Computed values

| Compound | Space group | System | Functional | Remark | Result |
|---|---|---|---|---|---|
| tetragonal GeO₂ | - | Sc incorporated on the Ge sublattice, charge -1, atom: O with 2 Ge at 1.84 Å and 1 Sc at 2.03 Å, 2.0 Å from the defect | r2SCAN ΔSCF | such values missed their lab check | core-level O 1s binding-energy shift (relative to the perfect crystal) -0.99 eV; initial-state part of the O 1s shift (relative to the perfect crystal) -1.11 eV; final-state (screening) part of the O 1s shift (relative to the perfect crystal) 0.12 eV |
| amorphous In-Ga-Zn oxide (In:Ga:Zn = 3:2:1) | - | In atom (bonded to 6 O; 3.49 Å from the defect) at an O vacancy holding one H (charge +1; as H on metal; the missing O was bonded to 1 In, 2 Ga and 1 Zn; nearest metals Ga at 1.9 Å, In at 2.4 Å, Zn at 2.5 Å, Ga at 2.6 Å and Ga at 3.5 Å) | DFT-r2SCAN | such values missed their lab check, which had only other elements; a learned potential made the glass; the sign means little, as η is near 1 | quadrupole coupling C_Q of ¹¹⁵In -177 MHz; field-gradient asymmetry η 0.92 |
| hexagonal GaN | - | complex formed by B incorporated on the Ga sublattice and Mg incorporated on the Ga sublattice, charge 0, spin 1/2, about C1 symmetry, nucleus: Ga with 4 N at 1.93 to 1.96 Å, 3.5 Å from the atom with the most spin | DD-PBE0 on HSE06 geometries | the isotropic part lacks core polarization | isotropic ⁶⁹Ga hyperfine coupling a -10.2 MHz; axial ⁶⁹Ga hyperfine coupling b (A∥ = a + 2b) 0.48 MHz |
| hexagonal La₂O₃ | P3̄m1 | complex formed by Y incorporated on the La sublattice and the O self-interstitial, charge -2, on the O site with 4 La at 2.37 to 2.45 Å, atom: O with 4 La at 2.26 to 3.06 Å and 4 O at 2.69 to 2.85 Å, part of the defect | DFT-r2SCAN | - | Bader charge of O (ground state) -1.33 e |